DFT results

## Sc2Ni3P4 (P-4m2), (112) surface, no spin
r²SCAN results
γ_surf: 1.40 J/m2

## Nd₃NaGeS₇(10-10) surface (P6₃)
r²SCAN results
γ_surf: 0.66 J/m2

## SnTi₂(10-10) surface (P6₃/mmc)
r²SCAN results
γ_surf: 1.68 J/m2

## Na2CdSnS4 (Pmn21), (110) surface
r²SCAN results
γ_surf: 0.25 J/m2

## BiLa₃O₂(20-1) surface (C2/m)
r2SCAN+rVV10 results
γ_surf: 0.72 J/m2

## Cd₄MgTe₅(10-11) surface (P3m1)
r2SCAN+rVV10 results
remark: perhaps lowered by a distortion
γ_surf: 0.42 J/m2

## Sc2OsZn (Fm-3m), (311) surface
r2SCAN+rVV10 results
γ_surf: 2.04 J/m2

## strontium zinc niobate (Sr₃ZnNb₂O₉) (P-3m1), (10-10) slab
r²SCAN results
remark: may be polar
γ_surf: 1.67 J/m2